Computed values

Compound; Symmetry; Functional; Result
TiVNi; P4/nmm; DFT-r2SCAN; "nearest neighbours (V–V) 2.49 Å; nearest neighbours (Ti–Ni) 2.50 Å"
monoclinic Ga2Ca4Si5; P2/m; DFT-r2SCAN; "nearest neighbours (Ga–Ga) 2.36 Å; nearest neighbours (Si–Si) 2.36 Å; nearest neighbours (Ga–Si) 2.39 Å; nearest neighbours (Ca–Si) 3.01 Å"
monoclinic CuGeSbO5; C2/c; DFT-r2SCAN; "nearest neighbours (Ge–O) 1.75 Å; nearest neighbours (Cu–O) 1.94 Å; nearest neighbours (Sb–O) 1.97 Å"
Rb5SbS4Br2; Amm2; r²SCAN+rVV10; "nearest neighbours (Sb–S) 2.34 Å; nearest neighbours (Rb–S) 3.24 Å; nearest neighbours (Rb–Br) 3.35 Å"
tetragonal Ni6FeSb; P4/mmm; DFT-r2SCAN; "nearest neighbours (Fe–Ni) 2.47 Å; nearest neighbours (Ni–Ni) 2.47 Å; nearest neighbours (Ni–Sb) 2.56 Å"
triclinic RbSbSeS; P-1; r²SCAN+rVV10; "nearest neighbours (Sb–S) 2.43 Å; nearest neighbours (Sb–Se) 2.58 Å; nearest neighbours (Rb–S) 3.31 Å"
tetragonal In3AuBa4; P4/mmm; DFT-r2SCAN; "nearest neighbours (Ba–Au) 3.53 Å; nearest neighbours (Ba–In) 3.65 Å"
Ti6PtGa; Pm-3; DFT-r2SCAN; "nearest neighbours (Ti–Ti) 2.47 Å; nearest neighbours (Ti–Pt) 2.81 Å; nearest neighbours (Ti–Ga) 2.83 Å"
rhombohedral InZn2Ca4; R-3m; DFT-r2SCAN; "nearest neighbours (Ca–Zn) 3.14 Å; nearest neighbours (Ca–In) 3.25 Å"
monoclinic Cu2BiSe3; C2/m; r²SCAN+rVV10; "nearest neighbours (Cu–Se) 2.41 Å; nearest neighbours (Bi–Se) 2.81 Å"
monoclinic FrHCl6; C2/m; r²SCAN+rVV10; "nearest neighbours (H–Cl) 1.55 Å; nearest neighbours (Cl–Cl) 2.04 Å; nearest neighbours (Fr–Cl) 3.59 Å"
Ba2CrThTe7; Pnma; r²SCAN+rVV10; "nearest neighbours (Cr–Te) 2.77 Å; nearest neighbours (Te–Te) 3.10 Å; nearest neighbours (Th–Te) 3.17 Å; nearest neighbours (Ba–Te) 3.56 Å"
Mn3ZnGa2; P4/mmm; DFT-r2SCAN; "nearest neighbours (Mn–Ga) 2.67 Å; nearest neighbours (Mn–Zn) 2.68 Å"
BaSrIn; C2/m; DFT-r2SCAN; "nearest neighbours (In–In) 3.07 Å; nearest neighbours (Sr–In) 3.41 Å; nearest neighbours (Ba–In) 3.59 Å"
orthorhombic MoW2Si6; C222; DFT-r2SCAN; "nearest neighbours (Si–Si) 2.55 Å; nearest neighbours (Mo–Si) 2.57 Å; nearest neighbours (W–Si) 2.57 Å"
monoclinic Ba5Ge2N6; C2/c; DFT-r2SCAN; "nearest neighbours (Ge–N) 1.85 Å; nearest neighbours (Ba–N) 2.59 Å"